Calculated properties

| crystal | space group | method | remark | result |
|---|---|---|---|---|
| CoPtF6 | R-3 | PBEsol+U | - | maximum site-projected spin moment 2.776 μB |
| Zr3MoRh2 | P4/mmm | DFT (r2SCAN) | - | a-axis length 3.318 angstrom; length of lattice vector c 9.783 angstrom; density 8.872 g/cc; average nearest-neighbor distance ⟨dNN⟩ 2.828 angstrom |
| Al7As4Sb3 | R3m | GAM | - | atomic volume 26.9 Å3/atom |
| Rh4AlGaSi4 | C2/m | DFT (LDA) | doubtful: it includes the strain energy of another functional's geometry | ΔE_mix vs. P-3m1 Rh2AlSi2 and P-3m1 Rh2GaSi2 0.201 meV per atom |